First-principles data

Crystal, Symmetry, System, Functional, Remark, Result
Mo2GaC MAX phase, P63/mmc, at 600 K, r2SCAN meta-GGA, "metallic, and in good metals electrons carry most of the heat; by r2SCAN, their part is 23 W/(m K) at 300 K; the lattice part leaves out scattering by electrons, so may be too high", "κL,a 4.3 W m-1 K-1; κph ∥ b 4.3 W m-1 K-1; phonon thermal conductivity parallel to c 4.2 W m-1 K-1"
MgZnPtO4, Imma, electrons, r²SCAN + SOC, -, peak thermoelectric power factor per relaxation time at 300 K 14 ×10¹⁰ W/(m K² s); peak thermoelectric power factor per relaxation time at 600 K 40 ×10¹⁰ W/(m K² s); peak thermoelectric power factor per relaxation time at 900 K 64 ×10¹⁰ W/(m K² s)